When gaseous Pt(CO)3(SMe2)⁺ (doublet, cation of: tricarbonyl(dimethyl sulfide)platinum) is calculated with ωB97X-D3(BJ), the largest C–Pt–S bond angle is 150 degrees.